r²SCAN-L predicts that boron substituting for tellurium in rock-salt GaTe (3.7% B substitution) has a N(E) within ~0.4 eV of EF of 0.382 states/eV per atom. vdW-DF-C09 gives gold substituting for bismuth in Bi3 Pd3 Sb1 (space group R-3, No. 148) (1 out of 12) a N(E) within ~0.4 eV of EF of 0.455 states/eV per atom. HSE gives Gd substituting for La in La2ZnGe (space group Fm-3m) (1 in 16) a N(E) within ~0.4 eV of EF of 0.517 states/eV per atom, a spin polarization near the Fermi level of 0.84 %, a cell spin magnetic moment of 7.272 μ_B and a largest single-site spin moment (m_max) of 7.323 μ_B. optB86b-vdW predicts that S4 Sn1 V1 (space group Pmn2₁, No. 31) has a N(E) within ~0.4 eV of EF of 0.489 states/eV per atom, a spin polarization near the Fermi level of 59.06 % and a largest single-site spin moment (m_max) of 0.874 μ_B. r²SCAN gives tungsten substituting for hafnium in Hf1 Mo1 Si6 Ti1 (space group P2, No. 3) (1 out of 4) a N(E) within ~0.4 eV of EF of 0.276 states/eV per atom. vdW-DF-cx predicts that Ba1 Mo1 Se3 W2 (space group P2₁/m, No. 11) has a N(E) within ~0.4 eV of EF of 0.426 states/eV per atom. r²SCAN+rVV10 gives a neutral hydrogen interstitial in Au1 Ni1 Te4 (space group P2/m, No. 10) (calculated in a cell of 24 atoms) a N(E) within ~0.4 eV of EF of 0.475 states/eV per atom. r²SCAN+SOC gives TaMo5 (space group C2/m) a N(E) within ~0.4 eV of EF of 0.506 states/eV per atom.